With r2SCAN+rVV10, we obtain for K$_2$Mg$_2$Se$_2$S (C2/m, No. 12) an energy offset between the first and second valence bands of 0.15 eV. Calculations on BaCaMgP2 (Cmc21) with r2SCAN+rVV10 yield an energy offset between the first and second valence bands of 0.21 eV. Calculations on In$_3$I$_2$Cl (I4/mmm, No. 139) with r2SCAN+rVV10 yield an energy offset between the first and second valence bands of 0.36 eV. Calculations on K$_2$HAsO$_4$·6H$_2$O (Cc, No. 9) with r²SCAN yield an energy offset between the first and second valence bands of 0.00 eV. Calculations on CaCu$_2$S$_2$ (I4$_1$/amd, No. 141) with r²SCAN yield an energy offset between the first and second valence bands of 0.00 eV. Calculations on C21H14NOP (P21) with r2SCAN+rVV10 yield an energy offset between the first and second valence bands of 0.07 eV. Calculations on La2Pd2O5 (P42/m) with r²SCAN yield an energy offset between the first and second valence bands of 0.00 eV. With r²SCAN, we obtain for ZnCN$_2$ (R$\bar{3}$m, No. 166) an energy offset between the first and second valence bands of 0.00 eV.